Simulation summary

Within BEEF-vdW on rev-vdW-DF2 geometries, an ordered monolayer of the phosphonic acid C11H25O3P (R-PO(OH)2 → RPO3H* + H*, R = undecyl, H* on a surface anion) on bare AlN(10-10) (4.32 molecules per nm², 2 per cell) (remark: this kind of calculation missed its lab check; such changes were mostly too negative; protons moved, so the layer isn't quite the equation's product; the molecules pull a cation off the surface, and may etch it) is found to have a change in work function on coating (the step in the vacuum level, with no band bending) of -0.53 eV.
Within hybrid DFT (HSE06), interstitial O near the interface of amorphous SiO2 on amorphous InGaZnO4 (4.7 Å into the amorphous InGaZnO4 from interface 1, bonded to 1 In + 1 O + 1 Zn at charge +2, bonded to 1 Ga + 1 In + 1 Zn at charge -2) (remark: one site in one model; shallow levels aren't counted; its depth differs with its charge) is found to have a stable charge with the Fermi level at the VBM of amorphous InGaZnO4 of 2 e and a stable charge with the Fermi level at the CBM of amorphous InGaZnO4 of -2 e.
An In atom (bonded to 6 O; 3.70 Å from the defect) at an O vacancy holding two H (charge 0; as two H on metals; the missing O was bonded to 2 In and 2 Zn; nearest metals Zn at 2.0 Å, In at 2.1 Å, Zn at 2.5 Å, In at 2.7 Å and In at 3.4 Å) in amorphous In-Zn oxide (In:Zn = 1:1) was studied in LAK on r2SCAN geometries (remark: such values missed their lab check, which had only other elements; a learned potential made the glass; the structure isn't a minimum in HSE06), where its quadrupole coupling C_Q of ¹¹⁵In equals 159 MHz.
Within PBEsol ΔSCF on r2SCAN geometries, the magnesium–carbon complex (MgB–CB) in BN (F-43m, #216) (charge 0, atom: N with 1 C at 1.43 Å, 2 B at 1.55 Å and 1 Mg at 1.84 Å, 1.4 Å from the defect) (remark: such values missed their lab check) is found to have a core-level N 1s binding-energy shift (relative to the perfect crystal) of -0.09 eV.